compound, symmetry, case, theory, remark, result
Ti6NbV7S26, "P-3, No. 147", (0001)-oriented surface, r2SCAN, -, adsorption energy of whole H2 in r2SCAN -0.34 eV
Zn3Al2Ge3As8, "I-43m, No. 217", -, r²SCAN+rVV10, -, bulk modulus 72 GPa
ScO(NO3), "I4/m, No. 87", -, HSE06, -, calculated band gap 4.6 eV
CuCrO4, "Pnma, No. 62", (110)-oriented surface, r²SCAN+U+rVV10, -, surface energy 0.6 J/m2
Ca4YO4N, "I4/m, No. 87", -, HSE06, -, calculated least direct gap 2.94 eV; calculated band gap with spin-orbit coupling 2.94 eV
marcasite-type RuSb2, -, (101)-oriented surface, RPBE, "on (101), next to Ru", barrier to splitting adsorbed H2 in RPBE 0.05 eV; energy of H2's fragments side by side in RPBE -0.36 eV
CdZn2Sn3N6, "Pna21, No. 33", -, r²SCAN+rVV10, -, volume 14 Å³/atom
La8AgGa15O36, P2, -, r²SCANh, -, calculated band gap 2.1 eV
Re2PtN, P-6m2, -, r2SCAN, -, volume 12 Å³/atom
Pb2Ni2O7, "Fd-3m, No. 227", -, r2SCAN, -, magnetic moment 0.2 μB/atom
ordered Ba0.5Sr4Ca0.5Si2Se4, "Pmn21, No. 31", -, r2SCAN, -, calculated band gap 1.4 eV
SiN, "Pbca, No. 61", (210)-oriented surface, r2SCAN, -, surface energy 2.2 J/m2
SrRuSn2, Cmcm, -, r2SCAN, -, calculated band gap 0.0 eV
KCuZrS3, "Cmcm, No. 63", -, r2SCAN, -, formation energy -1.5 eV/atom
Pt2B, "P-3m1, No. 164", (11-22)-oriented surface, vdW-DF-cx, -, work function 5.4 eV
LiSc12(NH)(NH2)5F30, "P1, No. 1", -, HSE06, -, calculated band gap 4.9 eV
BaIn2Al4Se8, P422, -, r²SCAN+rVV10, -, volume 27 Å³/atom
γ-Ge3N4, Fd-3m, interstitial H, r2SCAN, in a cell of 28 atoms, volume that one added H atom takes up 7.9 Å³
SrLa2O3S, R3m, -, r2SCAN, -, formation energy -3.3 eV/atom
Mg2Zn7Sn2TeO16, "C2221, No. 20", -, r2SCAN, -, formation energy -1.8 eV/atom
wurtzite BeTe, -, interstitial H atom, "r²SCAN+rVV10, against HSE06's band edges", -, "defect's donor level, below the conduction-band bottom 2.24 eV; defect's acceptor level, above the valence-band top 0.66 eV; defect's deepest level, from the nearer band edge 0.66 eV; formation energy of interstitial H⁺ at the valence-band top 1.74 eV"
ordered Mg0.2Hg0.8S, "I-4, No. 82", -, r²SCAN+rVV10, -, magnetic moment 0.0 μB/atom
half-Heusler MgNiSb, "F-43m, No. 216", -, HSE06, -, magnetic moment 0.0 μB/atom
Tb6ThSe8, "C2/m, No. 12", -, r2SCAN, -, density 8.02 g/cm³; energy above competing phases 45 meV/atom; states at Fermi level 0.44 per eV per atom
Ca3Si8H, "R-3m, No. 166", (0001)-oriented surface, r2SCAN, -, adsorption energy of whole H2O in r2SCAN -0.55 eV
Pm2Cd3F12, "P-3, No. 147", -, r²SCAN+rVV10, -, density 6.59 g/cm³; energy above competing phases 14 meV/atom
CaMgCdP2, "P3m1, No. 156", -, HSE06 with spin-orbit coupling, -, excess of the least direct gap over the band gap by HSE06 with spin-orbit coupling 0.05 eV; narrowing of HSE06's band gap by spin-orbit coupling 0.02 eV
Li3SrSiO3N, "P-1, No. 2", -, r2SCAN, -, cohesive energy 4.95 eV/atom
SmAl4C3N, "C2/m, No. 12", (201)-oriented surface, r2SCAN, -, adsorption energy of whole CH4 in r2SCAN -0.20 eV
ordered Mg0.5Hg0.5Se0.5S0.5, "R3m, No. 160", -, r2SCAN, -, formation energy -0.9 eV/atom
Sc8HfB12N2F, "R3m, No. 160", -, PBEsol, -, volume 10 Å³/atom
YInO2, "R-3m, No. 166", -, r²SCAN+rVV10, -, volume 17 Å³/atom